* MoNi3 [Pmmn]: DFT (r2SCAN) electron phonon coupling lambda 0.32, three lowest branches share of lambda 18 %, superconducting temperature 0.00 K, superconducting temperature anisotropic 0.00 K, Sommerfeld coefficient with phonon enhancement 10 mJ/(K² mol of formula units), states of both spins at Fermi level 0.81 per eV per atom
* hexagonal CsAs4O6I [P6/mmm], at 300 K: r2SCAN+rVV10 median speed (heat carriers along the best direction) 2.4 km/s, median lifetime (heat carriers along the best direction) 4.3 ps
* monoclinic strontium metaphosphate [P21/c], p-type carriers: r2SCAN + SOC (remark: The holes are so heavy that they may hop rather than move in bands, which the calculation assumes) Seebeck coefficient at 900 K (doping 1e+18 per cm³) 833 μV/K, Seebeck coefficient at 900 K (doping 1e+19 per cm³) 634 μV/K, Seebeck coefficient at 900 K (doping 1e+20 per cm³) 436 μV/K, Seebeck coefficient at 900 K (doping 1e+21 per cm³) 237 μV/K
* wurtzite-stannite HgCu2SiS4: DFT (r2SCAN) vibrational free energy (50 K) 40 meV/atom, vibrational free energy (100 K) 35 meV/atom, vibrational free energy (200 K) 17 meV/atom, vibrational free energy (298 K) -11 meV/atom, vibrational free energy (600 K) -139 meV/atom, vibrational free energy (1000 K) -366 meV/atom
* rhombohedral SnCu4P10 [R3m], at 300 K: DFT (r2SCAN) frequency below which heat is carried (50%) 105 cm-1, frequency below which heat is carried (90%) 175 cm-1
* orthorhombic In8Mg3La3 [Immm]: DFT (r2SCAN) superconducting temperature at other mu star (0.10) 0.15 K, superconducting temperature at other mu star (0.16) 0.00 K
* orthorhombic ordered AgTe0.5S0.5 [Cmc21], p-type carriers: r2SCAN + SOC (remark: The undoped crystal's own electrons and holes change the coefficient by 10 μV/K or more up to 10²⁰ per cm³ at 300 K, up to 10²⁰ at 600 K and up to 10²¹ at 900 K, and the second set's often at heavier doping and lower temperature too. Those values, of which some even have their sign reversed, hang on the overlap, and on giving electrons and holes the same relaxation time. r2SCAN can close a real gap. HSE06 gives these bands no gap) highest power factor over relaxation time (300 K) 0.92 ×10¹⁰ W/(m K² s), highest power factor over relaxation time (600 K) 2.3 ×10¹⁰ W/(m K² s), highest power factor over relaxation time (900 K) 3.2 ×10¹⁰ W/(m K² s)
* orthorhombic Y4C5 [Pbam]: DFT (r2SCAN) (remark: has imaginary modes; without LO-TO splitting) highest zone-center phonon frequency 1475 cm⁻¹